r²SCAN+rVV10 gives orthorhombic TaOBr2 (Pmmn, No. 59) a net magnetic moment μ of 0.00 μ_B/atom.
r2SCAN predicts that monoclinic IrRhO4 (P2/c, No. 13) has a net magnetic moment μ of 0.00 μ_B/atom.
r2SCAN gives Li2Al7Si3As4 (I-4m2) a net magnetic moment μ of 0.00 μ_B/atom.
vdW-DF3-opt2 predicts that trigonal Sn2Ba2Te3 (P-3m1, No. 164) has a net magnetic moment μ of 0.00 μ_B/atom.
r2SCAN predicts that tetragonal TcW5Ti2 (P4/mmm, No. 123) has a net magnetic moment μ of 0.00 μ_B/atom.
r²SCAN+rVV10 predicts that monoclinic WMgO4 (C2/m, No. 12) has a net magnetic moment μ of 0.00 μ_B/atom.
r²SCAN+rVV10 gives hexagonal SnGaSr (P6_3/mmc, No. 194) a net magnetic moment μ of 0.00 μ_B/atom.
r2SCAN gives tetragonal SnY2CaC (P4/mmm, No. 123) a net magnetic moment μ of 0.00 μ_B/atom.